| Compound | System | Method | Remark | Transition-state volume per cation [Å^3] | Calculated VBM–CBM gap (at the transition state) [eV] |
|---|---|---|---|---|---|
| polar orthorhombic HfO2 (space group 29) with cation-site Al at 12.5% and compensating O vacancies on 3.12% of the O sublattice | (001) film, 0% biaxial strain, Hf28Al4O62 SQS cell, homogeneous polarization switching via Pbcm with O crossing the cation planes | r2SCAN+rVV10 | a more distorted form of the stress-free polar phase is lower | 31.72 | 3.9 |